Computed values

Ru + Pd system (two neutral atoms in free space), lowest electronic state found, spin-unrestricted; scalar-relativistic r2SCAN; spin-squared expectation value ⟨S²⟩ at 0.8 Å 2.05; spin-squared expectation value ⟨S²⟩ at 0.9 Å 2.04; spin-squared expectation value ⟨S²⟩ at 1 Å 2.03; spin-squared expectation value ⟨S²⟩ at 1.1 Å 2.01; spin-squared expectation value ⟨S²⟩ at 1.2 Å 2.01; spin-squared expectation value ⟨S²⟩ at 1.3 Å 2.01
Sn + La system (two neutral atoms in free space), lowest electronic state found, spin-unrestricted; scalar-relativistic r2SCAN; spin-squared expectation value ⟨S²⟩ at 2.4 Å 0.77; spin-squared expectation value ⟨S²⟩ at 2.6 Å 0.79
Na + Si system (two neutral atoms in free space), lowest electronic state found, spin-unrestricted; scalar-relativistic r2SCAN; spin-squared expectation value ⟨S²⟩ at 0.8 Å 3.75; spin-squared expectation value ⟨S²⟩ at 0.9 Å 3.75; spin-squared expectation value ⟨S²⟩ at 1 Å 3.75; spin-squared expectation value ⟨S²⟩ at 1.1 Å 3.75; spin-squared expectation value ⟨S²⟩ at 1.2 Å 3.75; spin-squared expectation value ⟨S²⟩ at 1.3 Å 3.75
Sb + Bi system (two neutral atoms in free space), lowest electronic state found, spin-unrestricted; scalar-relativistic r2SCAN; spin-squared expectation value ⟨S²⟩ at 0.4 Å 6.01; spin-squared expectation value ⟨S²⟩ at 0.45 Å 2.01; spin-squared expectation value ⟨S²⟩ at 0.5 Å 0.00; spin-squared expectation value ⟨S²⟩ at 0.6 Å 6.01; spin-squared expectation value ⟨S²⟩ at 0.7 Å 2.01; spin-squared expectation value ⟨S²⟩ at 0.8 Å 6.01
an isolated pair of neutral Na and Lu atoms, lowest electronic state found, spin-unrestricted; scalar-relativistic r2SCAN; spin-squared expectation value ⟨S²⟩ at 0.25 Å 0.00; spin-squared expectation value ⟨S²⟩ at 0.3 Å 0.00; spin-squared expectation value ⟨S²⟩ at 0.35 Å 0.00; spin-squared expectation value ⟨S²⟩ at 0.4 Å 0.00; spin-squared expectation value ⟨S²⟩ at 0.45 Å 0.00; spin-squared expectation value ⟨S²⟩ at 0.5 Å 0.00
an isolated pair of neutral Na and Te atoms, lowest electronic state found, spin-unrestricted; scalar-relativistic r2SCAN; spin-squared expectation value ⟨S²⟩ at 0.7 Å 0.75; spin-squared expectation value ⟨S²⟩ at 0.8 Å 0.76; spin-squared expectation value ⟨S²⟩ at 0.9 Å 0.76; spin-squared expectation value ⟨S²⟩ at 1 Å 0.76; spin-squared expectation value ⟨S²⟩ at 1.1 Å 0.76; spin-squared expectation value ⟨S²⟩ at 1.2 Å 0.76
W + Pt system (two neutral atoms in free space), lowest electronic state found, spin-unrestricted; scalar-relativistic r2SCAN; spin-squared expectation value ⟨S²⟩ at 1.6 Å 2.13; spin-squared expectation value ⟨S²⟩ at 1.8 Å 2.31; spin-squared expectation value ⟨S²⟩ at 2 Å 6.03; spin-squared expectation value ⟨S²⟩ at 2.2 Å 6.05
Ti + Br system (two neutral atoms in free space), lowest electronic state found, spin-unrestricted; scalar-relativistic r2SCAN; spin-squared expectation value ⟨S²⟩ at 1.2 Å 8.76; spin-squared expectation value ⟨S²⟩ at 1.3 Å 1.21; spin-squared expectation value ⟨S²⟩ at 1.4 Å 1.07; spin-squared expectation value ⟨S²⟩ at 1.5 Å 1.03; spin-squared expectation value ⟨S²⟩ at 1.6 Å 1.07; spin-squared expectation value ⟨S²⟩ at 1.8 Å 1.21
Ca + Lu system (two neutral atoms in free space), lowest electronic state found, spin-unrestricted; scalar-relativistic r2SCAN; spin-squared expectation value ⟨S²⟩ at 1.3 Å 3.76; spin-squared expectation value ⟨S²⟩ at 1.4 Å 3.77; spin-squared expectation value ⟨S²⟩ at 1.5 Å 3.77; spin-squared expectation value ⟨S²⟩ at 1.6 Å 3.77; spin-squared expectation value ⟨S²⟩ at 1.8 Å 3.77; spin-squared expectation value ⟨S²⟩ at 2 Å 3.78
an isolated pair of neutral Co and Se atoms, lowest electronic state found, spin-unrestricted; scalar-relativistic r2SCAN; spin-squared expectation value ⟨S²⟩ at 1.2 Å 3.76; spin-squared expectation value ⟨S²⟩ at 1.3 Å 0.76; spin-squared expectation value ⟨S²⟩ at 1.4 Å 3.77; spin-squared expectation value ⟨S²⟩ at 1.5 Å 3.77; spin-squared expectation value ⟨S²⟩ at 1.6 Å 3.77; spin-squared expectation value ⟨S²⟩ at 1.8 Å 3.77
an isolated pair of neutral F and Au atoms, lowest electronic state found, spin-unrestricted; scalar-relativistic r2SCAN; spin-squared expectation value ⟨S²⟩ at 1.2 Å 0.00; spin-squared expectation value ⟨S²⟩ at 1.3 Å 0.00; spin-squared expectation value ⟨S²⟩ at 1.4 Å 0.00; spin-squared expectation value ⟨S²⟩ at 1.5 Å 0.00; spin-squared expectation value ⟨S²⟩ at 1.6 Å 0.00; spin-squared expectation value ⟨S²⟩ at 1.8 Å 0.00
Fe + Pb system (two neutral atoms in free space), lowest electronic state found, spin-unrestricted; scalar-relativistic r2SCAN; spin-squared expectation value ⟨S²⟩ at 0.8 Å 2.01; spin-squared expectation value ⟨S²⟩ at 0.9 Å 2.02; spin-squared expectation value ⟨S²⟩ at 1 Å 2.02; spin-squared expectation value ⟨S²⟩ at 1.1 Å 6.01; spin-squared expectation value ⟨S²⟩ at 1.2 Å 2.61; spin-squared expectation value ⟨S²⟩ at 1.3 Å 0.61
an isolated pair of neutral K and Re atoms, lowest electronic state found, spin-unrestricted; scalar-relativistic r2SCAN; spin-squared expectation value ⟨S²⟩ at 0.7 Å 0.00; spin-squared expectation value ⟨S²⟩ at 0.8 Å 0.00; spin-squared expectation value ⟨S²⟩ at 0.9 Å 2.01; spin-squared expectation value ⟨S²⟩ at 1 Å 2.01; spin-squared expectation value ⟨S²⟩ at 1.1 Å 2.01; spin-squared expectation value ⟨S²⟩ at 1.2 Å 2.01
Cr + Ga system (two neutral atoms in free space), lowest electronic state found, spin-unrestricted; scalar-relativistic r2SCAN; spin-squared expectation value ⟨S²⟩ at 2 Å 9.30; spin-squared expectation value ⟨S²⟩ at 2.2 Å 9.45; spin-squared expectation value ⟨S²⟩ at 2.4 Å 8.91
Sc + Cr system (two neutral atoms in free space), lowest electronic state found, spin-unrestricted; scalar-relativistic r2SCAN; spin-squared expectation value ⟨S²⟩ at 0.5 Å 0.76; spin-squared expectation value ⟨S²⟩ at 0.6 Å 0.75; spin-squared expectation value ⟨S²⟩ at 0.7 Å 0.75; spin-squared expectation value ⟨S²⟩ at 0.8 Å 0.75; spin-squared expectation value ⟨S²⟩ at 0.9 Å 0.75; spin-squared expectation value ⟨S²⟩ at 1 Å 0.75
an isolated pair of neutral C and Zn atoms, lowest electronic state found, spin-unrestricted; scalar-relativistic r2SCAN; spin-squared expectation value ⟨S²⟩ at 0.9 Å 2.01; spin-squared expectation value ⟨S²⟩ at 1 Å 2.01; spin-squared expectation value ⟨S²⟩ at 1.1 Å 2.01; spin-squared expectation value ⟨S²⟩ at 1.2 Å 2.02; spin-squared expectation value ⟨S²⟩ at 1.3 Å 2.03; spin-squared expectation value ⟨S²⟩ at 1.4 Å 2.08
Be + Na system (two neutral atoms in free space), lowest electronic state found, spin-unrestricted; scalar-relativistic r2SCAN; spin-squared expectation value ⟨S²⟩ at 2 Å 0.77; spin-squared expectation value ⟨S²⟩ at 2.2 Å 0.77; spin-squared expectation value ⟨S²⟩ at 2.4 Å 0.78; spin-squared expectation value ⟨S²⟩ at 2.6 Å 0.78
an isolated pair of neutral Ar and Pb atoms, lowest electronic state found, spin-unrestricted; scalar-relativistic r2SCAN; spin-squared expectation value ⟨S²⟩ at 1.3 Å 2.01; spin-squared expectation value ⟨S²⟩ at 1.4 Å 2.01; spin-squared expectation value ⟨S²⟩ at 1.5 Å 2.01; spin-squared expectation value ⟨S²⟩ at 1.6 Å 2.01; spin-squared expectation value ⟨S²⟩ at 1.8 Å 2.01; spin-squared expectation value ⟨S²⟩ at 2 Å 2.01
Ge + Ru system (two neutral atoms in free space), lowest electronic state found, spin-unrestricted; scalar-relativistic r2SCAN; spin-squared expectation value ⟨S²⟩ at 0.3 Å 1.00; spin-squared expectation value ⟨S²⟩ at 0.35 Å 0.00; spin-squared expectation value ⟨S²⟩ at 0.4 Å 0.00; spin-squared expectation value ⟨S²⟩ at 0.45 Å 2.04; spin-squared expectation value ⟨S²⟩ at 0.5 Å 2.00; spin-squared expectation value ⟨S²⟩ at 0.6 Å 0.00
an isolated pair of neutral Zn and Tl atoms, lowest electronic state found, spin-unrestricted; scalar-relativistic r2SCAN; spin-squared expectation value ⟨S²⟩ at 0.8 Å 0.76; spin-squared expectation value ⟨S²⟩ at 0.9 Å 0.76; spin-squared expectation value ⟨S²⟩ at 1 Å 0.76; spin-squared expectation value ⟨S²⟩ at 1.1 Å 3.76; spin-squared expectation value ⟨S²⟩ at 1.2 Å 3.76; spin-squared expectation value ⟨S²⟩ at 1.3 Å 3.76
Re + Hg system (two neutral atoms in free space), lowest electronic state found, spin-unrestricted; scalar-relativistic r2SCAN; spin-squared expectation value ⟨S²⟩ at 0.45 Å 0.76; spin-squared expectation value ⟨S²⟩ at 0.5 Å 0.75; spin-squared expectation value ⟨S²⟩ at 0.6 Å 0.76; spin-squared expectation value ⟨S²⟩ at 0.7 Å 3.76; spin-squared expectation value ⟨S²⟩ at 0.8 Å 3.76; spin-squared expectation value ⟨S²⟩ at 0.9 Å 3.76
an isolated pair of neutral F and Ga atoms, lowest electronic state found, spin-unrestricted; scalar-relativistic r2SCAN; spin-squared expectation value ⟨S²⟩ at 0.15 Å 2.00; spin-squared expectation value ⟨S²⟩ at 0.2 Å 2.00; spin-squared expectation value ⟨S²⟩ at 0.25 Å 2.01; spin-squared expectation value ⟨S²⟩ at 0.3 Å 0.00; spin-squared expectation value ⟨S²⟩ at 0.35 Å 0.00; spin-squared expectation value ⟨S²⟩ at 0.4 Å 0.00
As + Sn system (two neutral atoms in free space), lowest electronic state found, spin-unrestricted; scalar-relativistic r2SCAN; spin-squared expectation value ⟨S²⟩ at 2.2 Å 0.76
Na + Bi system (two neutral atoms in free space), lowest electronic state found, spin-unrestricted; scalar-relativistic r2SCAN; spin-squared expectation value ⟨S²⟩ at 1.2 Å 0.00; spin-squared expectation value ⟨S²⟩ at 1.3 Å 0.00; spin-squared expectation value ⟨S²⟩ at 1.4 Å 0.00; spin-squared expectation value ⟨S²⟩ at 1.5 Å 0.00; spin-squared expectation value ⟨S²⟩ at 1.6 Å 2.01; spin-squared expectation value ⟨S²⟩ at 1.8 Å 2.01